Simulation summary

With optB86b-vdW on r2SCAN geometries, we obtain for vacancy-mediated migration of zirconium in hexagonal pentatitanium trisilicide (P63/mcm, hexagonal) (substituting for Ti, as a complex with a vacant Ti site) (remark: the same calculation in r2SCAN missed its lab check; a structure wasn't relaxed in its final electronic state) an activation energy of diffusion at a fixed vacancy concentration of 2.78 eV.
With ωB97M-V/SMD//B3LYP-D4, we obtain for HF/H3PO4-induced Si–N scission in Si(CH3)(NH2)2-NHSiH3 (a cluster mimicking SiCN) in aqueous medium (3 additional explicit water molecules, 1 M preassociated etchant, associative pathway) (remark: this method missed its lab check) an electronic complexation energy (reactant complex minus separated reactants) of -94.3 kJ mol⁻¹, an Eel(TS1, Si-F formation) − Eel(separated reactants) of -92.0 kJ mol⁻¹, an electronic energy of INT1 (adduct) relative to the isolated reactants of -155.8 kJ mol⁻¹, a TS2 electronic energy (H transfer, vs. free reactants) of -119.5 kJ mol⁻¹, an electronic energy of the second reaction intermediate (adduct) measured from the reactants at infinite separation of -120.3 kJ mol⁻¹ and an electronic energy of the third transition state relative to the separated reactants, Si-O forms and H transfer of -114.1 kJ mol⁻¹.
With DFT-r2SCAN, we obtain for an O atom (bonded to 3 In and 1 Zn; 2.91 Å from the defect) at an O vacancy holding one H (charge -1; as H on metal; the missing O was bonded to 3 In; nearest metals In at 1.7 Å, In at 2.0 Å, In at 2.3 Å, In at 2.9 Å and Zn at 3.4 Å) in amorphous In-Zn oxide (In:Zn = 5:1) (remark: such values missed their lab check; a learned potential made the glass; the structure isn't a minimum in HSE06; it may ionize in a larger cell; metals trap two of the electrons, and in HSE06 such forms are almost never as stable as charge +1) an oxygen-17 quadrupolar coupling C_Q of 2.86 MHz and an asymmetry parameter of the nuclear quadrupole interaction of 0.35.
With DD-PBE0 on HSE06 geometries, we obtain for the complex formed by magnesium incorporated on the silicon sublattice and phosphorus incorporated on the silicon sublattice in 4H-carborundum (P63mc, hexagonal) (4H structure, complex on a Si k-site and a second Si k-site, net charge 0, spin state S = 1/2, approximate point group C1) a total carbon spin population of 0.91 electrons, a total magnesium spin population of 0.05 electrons, a total phosphorus spin population of 0.00 electrons and a total silicon spin population of 0.04 electrons.
Calculations on rutile GeO2 (P42/mnm) with Hf at 4.17% of the Ge positions and a dopant density of 1.5 × 10²¹ /cm³ (neutral dopants arranged periodically, fixed undoped r2SCAN cell, without spin-orbit interaction) with LAK on r2SCAN geometries (remark: not checked against measurements) yield a band centre of the lowest Hf d band within the conduction band, measured from the valence band maximum of 5.11 eV, an onset of the lowest Hf d-derived states in the conduction band above the valence band maximum of 4.87 eV, a top of the lowest Hf d level in the conduction band above the valence band edge of 5.25 eV, a filling fraction of the lowest-lying Hf d state in the conduction band of 0.0 % and a Hf contribution to the lowest Hf d level in the conduction band of 56 %.
Calculations on H interstitial in amorphous In-Ga-Zn-O (In:Ga:Zn = 2:2:1) (EF at the CBM, referenced to ½H2) with DFT-r2SCAN (remark: a learned potential made the glass; the activation energy is too high, to judge by measurements) yield a standard deviation over samples of the lowest formation energy plus long-range migration barrier, charge +1 of 0.11 eV.
Calculations on one N2 molecule in amorphous Zr2Al2O7 (at one cell's lowest site, centred 1.86 Å from the nearest atom of the undisturbed glass, closest contact N to O 2.28 Å) with PBE0-D3(BJ) on r2SCAN+rVV10 geometries (remark: not checked against measurements; a learned potential made the glass; for the intact gas, which may also react with the glass) yield an E_sol (vs. free gas, < 0 if bound) of 2.79 eV.
With r2SCAN+rVV10, we obtain for polar orthorhombic (Pca21) HfO2 with Sc on 6.25% of the cation sites and Mo on 3.12% of the cation sites (stress-free, one quasi-random Hf29Sc2MoO64 cell, uniform polarization reversal with the polar and spacer layers swapping roles) (remark: not checked against measurements; another path to the same state is lower) a ΔEsw (switching barrier) of 82.0 meV per formula unit.
Calculations on the complex formed by sulfur incorporated on the oxygen sublattice and a vacant oxygen site in beta-gallia (3-fold Ga-coordinated O site (mean distance 1.91 Å) and 3-fold Ga-coordinated O site (mean distance 1.87 Å), total magnetic moment 1 μB for q = +1 and 0 μB for q = 0, metastable configuration for q = +1) with DFT-r2SCAN (remark: one charge is never the lowest (negative U); such values missed their lab check) yield a Franck–Condon relaxation energy in charge state +1 after a vertical transition from charge state 0 of 0.93 eV, a Huang–Rhys factor S for relaxation in charge state +1 from the geometry of charge state 0 of 33, an effective vibrational quantum ħΩ at charge +1 along the generalized coordinate Q between charge states +1 and 0 of 22 meV, a Franck–Condon relaxation energy in charge state 0 after a vertical transition from charge state +1 of 1.15 eV, a Huang–Rhys factor S for relaxation in charge state 0 from the geometry of charge state +1 of 34 and an effective vibrational quantum ħΩ at charge 0 along the generalized coordinate Q between charge states +1 and 0 of 28 meV.
Calculations on a carbon interstitial in tetragonal ordered AlSb0.5As0.5 (P-4m2, tetragonal) (alloy with ordered site occupancies) with DFT-HSE06 yield a nearest-neighbour C–As distance, charge state +1 of 1.82 Å, a nearest-neighbour C–As distance, charge state 0 of 1.83 Å and a nearest-neighbour C–As distance, charge state -1 of 1.91 Å.
With HSE06 on r2SCAN+rVV10 geometries, we obtain for Ca/O co-substituted zinc-blende AlN with cation-site Ca and anion-site O fractions of 2.08% and 2.08% respectively (unstressed, disorder represented by a single Al47CaN47O quasirandom cell) (remark: not checked against measurements) a valence-band maximum relative to that of the wurtzite phase, aligned at the anions of 0.12 eV and a conduction band edge position relative to the wurtzite conduction band edge, aligned at the anions of -1.11 eV.
Calculations on a Si atom (in Cl2HSi; bonded to H and 2 Cl, and to O of the surface) of reacted SiHCl3 (split into Cl2HSi (on O) and Cl (on In)) on bixbyite In2O3 exposing an adsorbate-free (111) plane (adsorbed at an areal density of 0.56/nm²) with PBEsol ΔSCF on r2SCAN+rVV10 geometries (remark: its lab check passed, but had no case like this; other products may be lower) yield a binding energy Eb of the silicon 2p3/2 level with respect to the vacuum level of the surface without adsorbates (calibrated to one measured line) of 108.06 eV.
Calculations on N on O's site with added H near the interface of amorphous SiO2 on amorphous InGaZnO4 (3.0 Å into the amorphous InGaZnO4 from interface 1) with DFT-HSE06 (remark: one site in one model; the passivant doesn't stay bonded at the defect) yield a spin-only total magnetic moment of the supercell, charge state +1 of 1 μB and a maximum Hirshfeld spin moment on a single atom (N), charge state +1 of 0.60 μB.
Calculations on the ligand transfer F* + BCl3 → Cl* + BFCl2, which hands Cl to the added Zn atom (originally bonded to 5 F) on ZnF2(110) with one added ZnF2 unit (1.65 nm² cell) with r2SCAN+rVV10 yield a chlorine-zinc distance in the transition-state geometry, for the bond that forms of 2.16 Å, a boron-fluorine distance in the transition-state geometry, for the bond that forms of 1.35 Å, an interatomic B-Cl distance in the activated complex (bond cleaved by the reaction) of 2.60 Å, a F-Zn interatomic distance at the saddle point, shorter of two bonds the reaction breaks of 2.18 Å, a F-Zn distance at the transition state, a bond that the reaction breaks, longer of two of 2.88 Å and a lower bound on the imaginary frequency of the transition state of 103 cm-1.
Calculations on the Si PKA in silicon(IV) oxide (low-quartz structure, struck atom bound to 4 O, 0 K box of 180 atoms, launched with 35.7 eV of kinetic energy ca. 3° off the [10-10] direction and 50° off a direct hit on a bonded atom, O lying 4.0 Å ahead at a lateral offset of 1.0 Å, one simulation) with RPBE on r2SCAN geometries (remark: not checked against measurements) yield a maximum potential energy along the trajectory relative to the perfect crystal of 24.93 eV.
With PBE0-D4//rev-vdW-DF2, we obtain for the sublimation 1/2 Ba2(C9H19N4)4(s) → BaC18H38N8(g) (C9H19N4 has SMILES CC(=CC(C)=NN(C)C)[N-]N(C)C) (molecular crystal, space group P-1, 1 formula unit per primitive cell) (remark: the same calculation in rev-vdW-DF2 missed its lab check on differences between like compounds) an electronic sublimation energy (no vibrational corrections) of 160.6 kJ mol⁻¹ and a heat of sublimation at 298 K of 154.0 kJ mol⁻¹.
With r2SCAN+rVV10, we obtain for a single Ni adatom on Si(100)-(2×1), with one OH and one H on each dimer, and every OH on the same side of the row (remark: this method missed its lab check on metal adatoms) an adsorption energy from the free atom, in one structure with a surface group's bond to H opened of -2.308 eV.
With r2SCAN+rVV10 on r2SCAN geometries, we obtain for titanium interstitial in amorphous La2O3 (+4 charge state, average over supercells) (remark: not checked against measurements; a learned potential made the glass; a saddle is unconfirmed; a lower path may be missing; the glass settles at the lowest site, which raises the barrier) a migration barrier over 10 Å from the lowest-energy site of 8.38 eV.
With transition-state theory with Eckart tunneling on r2SCAN-D4//ωB97X-D3(BJ), we obtain for the gas-phase abstraction Cu(dmap)2 + OH → Cu(CH3N(CH3)CHCH(CH3)O)(dmap) + H2O (dmap: 1-dimethylamino-2-propoxide) (remark: not checked against measurements; spin-contaminated; overstated, as the saddle lies below the reactants) a log10 of the bimolecular rate constant in cm³/(molecule·s) at 100 °C (high-pressure limit) of -9.3, a log10 of the bimolecular rate constant in cm³/(molecule·s) at 200 °C (high-pressure limit) of -9.3, a log10 of the bimolecular rate constant in cm³/(molecule·s) at 300 °C (high-pressure limit) of -9.7 and a log10 of the bimolecular rate constant in cm³/(molecule·s) at 400 °C (high-pressure limit) of -10.1.
With DFT-r2SCAN, we obtain for an In atom (bonded to 6 O at 2.12 to 2.24 Å) in amorphous In-Ga-Zn oxide (In:Ga:Zn = 1:4:1) (defect-free, quenched sample 8) (remark: such values missed their lab check, which had only other elements; a learned potential made the glass) a C_Q (e²qQ/h) of ¹¹⁵In of -58 MHz and an asymmetry parameter of the nuclear quadrupole interaction of 0.38.
Calculations on an O atom (neighbours Ga at 1.86 Å (which has 4 O), Ga at 1.86 Å (4 O), Ga at 2.04 Å (5 O)) in non-crystalline Ga-Zn oxide of metal composition Ga:Zn = 2:1 (melt-quench model no. 7, without defects, 1 eV smearing, energy calibration from the experimental ZnO peak position) with LAK with a full core hole on r2SCAN geometries (remark: not checked against measurements; a learned potential made the glass) yield a height of the only peak in the O K-edge absorption cross-section of 1.19 Mb.
With r2SCAN ΔSCF on r2SCAN+rVV10 geometries, we obtain for a surface Al atom (bonded to 3 O, and to Cl of the adsorbate; 0.1 Å below the adsorbate-free surface's top heavy atom) beside reacted SiH2Cl2 (split into ClH2Si (on O) and Cl (on Al)) on clean amorphous Al2O3 (adsorbed at an areal density of 0.90/nm²) (remark: its lab check passed, but had no case like this; one small patch, and a learned potential made the glass; its calibration, in a metal, may not carry over; other products may be lower) a binding energy Eb of the aluminum 2p3/2 level with respect to the vacuum level of the surface without adsorbates (calibrated to one measured line) of 79.92 eV.
With rev-vdW-DF2, we obtain for the surface reaction Ni(CH3CH(CH3)NC(CH3)NC(CH3)CH3)(ads) → Ni(ads) + CH3CH(CH3)NC(CH3)NC(CH3)CH3(ads) on NiAl(100) (Al termination) (remark: this method missed its lab check; an earlier saddle may be higher) an activation energy (Ea) relative to the adsorbed reactant state of 1.05 eV.
Calculations on the reaction BH2* → BH* + H* (decomposition of an adsorbed fragment; the group's H moves to a surface C atom that is two bonds from its site) at two neighbouring top atoms (C-BH2 and bare C) on otherwise H-covered diamond(111) (0.88 nm² cell) with HSE06-D3(BJ)//r2SCAN+rVV10 (remark: not checked against measurements) yield a reaction energy (E_products − E_reactants) of 0.06 eV.
Calculations on iridium incorporated on the silicon sublattice in beta-trisilicon tetranitride (charge 0, spin 1/2, about Cs symmetry, nucleus: N with 3 Si at 1.72 Å, 4.41 Å from the atom with the most spin) with r2SCAN on HSE06 geometries yield a quadrupolar coupling constant CQ for nitrogen-14 of -2.15 MHz and an atomic spin population (Voronoi partitioning) of 0.017 electrons.
With r2SCAN-D4 on a saddle from the learned potential OrbMol-v2, we obtain for the gas-phase oxidative addition NbHCp2 + HI → NbH2Cp2I (remark: not checked against measurements; DFT didn't confirm this saddle) an E(TS) − E(separated reactants), triplet path of 97.1 kJ mol⁻¹.
With r2SCAN+rVV10 on rescaled r2SCAN geometries, we obtain for an iodine interstitial in cubic ruthenium monoaluminide (Pm-3m, cubic) (ground-state site, I source gas: I2) (remark: not checked against measurements; the lowest interstitial has a host atom off its site, which may take a high barrier to reach; the small cell strains the interstitial, raising its energy) a solution energy without ZPE correction of 8.16 eV and a solution energy with zero-point vibrational energy (ZPVE) evaluated at the r2SCAN level of 8.19 eV.
With PBE0-D3(BJ)//ωB97X-D3(BJ), we obtain for the gas-phase insertion NbH3Cp2 + SiF2 → NbH2(SiHF2)Cp2 (remark: the same calculation in ωB97M-V missed its lab check on transition metals' reaction enthalpies) a ΔrH(298 K) of -221.4 kJ mol⁻¹.
Calculations on a missing Si atom close to the SiO2/Si(111) heterointerface (8.0 Å on the Si side of interface 1, site bonded to 4 Si atoms) with DFT-HSE06 (remark: one site in one model; one charge is only metastable; this method missed its lab check) yield a (+1/0) charge transition level above the VBM of amorphous SiO2 of 3.49 eV and a thermodynamic transition level (+1/0), energy below the conduction band minimum of amorphous SiO2 of 3.98 eV.
With r2SCAN ΔSCF, we obtain for a hydroxyl's O at interstitial H (charge -1; with two electrons trapped on metals) in amorphous In-Ga-Zn oxide (In:Ga:Zn = 3:1:1) (remark: a learned potential made the glass; without the cell's charged background, about 0.2 eV higher per unit of positive charge; most sites may ionize in a larger cell; some sites aren't minima in HSE06; most sites include a lasting rearrangement of the glass; most sites are probably less stable than at charge +1) a mean O 1s core-level binding-energy shift over 33 sites (relative to the O mean in the defect-free film) of 1.11 eV, an O 1s core-level binding energy shift relative to the O average in the defect-free film (minimum over 33 sites) of 0.21 eV, an O 1s chemical shift with respect to the average O 1s binding energy in the defect-free film, highest of 33 sites of 2.25 eV, a mean shift in O 1s core-electron binding energy (ΔCEBE) across the 9 sites whose first coordination shell is 2 In, measured from the O average in the defect-free film of 0.88 eV, an O 1s core-level shift (CLS) from the mean O 1s binding energy of the defect-free film, averaged over the 10 sites with 2 In and 1 Zn nearest neighbours of 0.93 eV and an O 1s core-level shift (CLS) from the mean O 1s binding energy of the defect-free film, averaged over the 4 sites with 1 In and 2 Zn nearest neighbours of 1.32 eV.
With DFT-r2SCAN, we obtain for a Zn atom (bonded to 3 O; to 4 O without the defect; 2.76 Å from the defect) at an O vacancy holding two H (charge 0; as two H on metals; the missing O was bonded to 2 In, 1 Ga and 1 Zn; nearest metals In at 2.0 Å, In at 2.2 Å, Ga at 2.3 Å, Zn at 2.8 Å and Ga at 3.3 Å) in amorphous In-Ga-Zn-O (In:Ga:Zn = 3:1:2) (remark: such values missed their lab check; a learned potential made the glass; includes a lasting rearrangement of the glass) a ⁶⁷Zn quadrupolar coupling constant C_Q of 48.3 MHz and an asymmetry parameter of the nuclear quadrupole interaction of 0.59.
Calculations on an ordered monolayer of the thiol C6HF5S (R-SH → RS* + ½ H2, R = pentafluorophenyl) on bare Ag(111) (2.78 molecules per nm², 1 per cell) with rev-vdW-DF2 (remark: not checked against measurements) yield a work function of the bare surface of 4.77 eV.